{"compound": "Mg9In", "space_group": "P-6m2", "method": "DFT-r2SCAN", "formation energy [eV per atom]": -0.01}
{"compound": "(111) Li3Pd surface", "space_group": "Fm-3m, cubic", "method": "BEEF-vdW, on RPBE's structures", "H adsorption energy (BEEF-vdW) [eV]": -0.39, "S adsorption energy (BEEF-vdW) [eV]": -2.79, "ΔE_H* − ΔE_S* from BEEF-vdW [eV]": 2.40}
{"compound": "NiS4Zr2", "space_group": "Cm, monoclinic", "method": "DFT-r2SCAN", "magnetic moment per atom [μB/atom]": 0.00}
{"compound": "gadolinium orthovanadate (GdVO4)", "space_group": "I41/amd, tetragonal", "method": "r²SCAN+U", "volumetric strain ΔV/V_0 due to filling with Li [%]": 4.7, "average lithium insertion voltage [V]": 1.55, "energy above the convex hull of competing phases when fully loaded with lithium [meV per atom]": 69, "lithium atoms accommodated per host formula unit": 1, "average binding energy E_b of Li inserted into the lattice voids [eV]": 1.55}